First-principles data

B2GP-PLYP-D3(BJ)//ωB97X-D3(BJ) predicts that gaseous CrOF4 (name: tetrafluorooxochromium) (remark: not checked against measurements) has a vertical EA of 4.02 eV.

B2GP-PLYP-D3(BJ)//ωB97X-D3(BJ) predicts that gaseous IrCl2(OH) (name: dichloro(hydroxo)iridium) (remark: not checked against measurements; a ground state's spin is unsure; spin-contaminated) has a vertical EA of 2.01 eV.

ωB97M-V//ωB97X-D3(BJ) predicts that gaseous B2Br4 (name: diboron tetrabromide) (remark: not checked against measurements) has a vertical EA of 0.67 eV, an adiabatic electron affinity of 2.10 eV and an anion VDE of 2.52 eV.

PBE0-D3(BJ)//ωB97X-D3(BJ) predicts that gaseous TaO2I (name: iododioxotantalum) (remark: not checked against measurements; probably a little low, as the bonds to iodine come out too short) has a vertical EA of 2.62 eV and an anion VDE of 2.98 eV.